First-principles data

We ran r²SCAN on Sr2NiAuAs2 (space group P-6m2) and found that its field gradient Vzz (Au) is 45.0 ×10²¹ V/m², its field gradient's asymmetry (Au) is 0.00, its quadrupole coupling size (Au) is 595 MHz and its highest NQR line (Au) is 297 MHz.